1. BiGeTe3 (space group C2/m): r2SCAN+rVV10 density 6.39 g cm⁻³, formation energy with respect to competing phases -26 meV/atom, cohesive energy (E_coh) 3.01 eV/atom
2. B2Er3Ni13 (space group P6/mmm): r2SCAN (remark: 4f levels left out) calculated band-gap energy 0.0 eV
3. Ca2O7Ru2Sr (space group Cmc21): r2SCAN+rVV10 heat of formation -2.3 eV/atom
4. Al3BN4 (space group Cm): r2SCAN+rVV10 density 3.32 g cm⁻³, formation energy with respect to competing phases 251 meV/atom, cohesive energy (E_coh) 5.95 eV/atom
5. Hf12TlGe4C6Bi (space group P-6): r2SCAN heat of formation -0.8 eV/atom
6. calcium indium sulfide (CaIn2S4) (space group Cccm): r2SCAN+rVV10 net magnetization 0.0 μB per atom
7. ordered InSb0.5P0.5 (space group I-42d): the study of doping limits (r2SCAN+rVV10, against HSE06's band edges) p-type Fermi-level pinning energy above the valence-band maximum -0.62 eV, n-type dopability limit below the conduction-band minimum (CBM) -0.78 eV
8. Rh16Sc6Si7 (space group Fm-3m): r2SCAN rigidity modulus 63 GPa, E-modulus 170 GPa
9. AlLiMg4O10V4 (space group P-1): r2SCAN+U rigidity modulus 119 GPa, E-modulus 289 GPa
10. As2Cd2Sr6Te5 (space group R-3m): r2SCAN+rVV10 volume 33 Å³/atom
11. U3Ir3Sb4 (space group I-43d): r2SCAN (remark: the magnetic order is undecided) net magnetization 0.2 μB per atom
12. CaH4Rb2 (space group I4/mmm): an estimate of Ce³⁺'s light (r2SCAN+U ΔSCF and a learned potential's force constants, scaled to measurement) estimated E_em (Ce³⁺, 5d→4f) 1.89 eV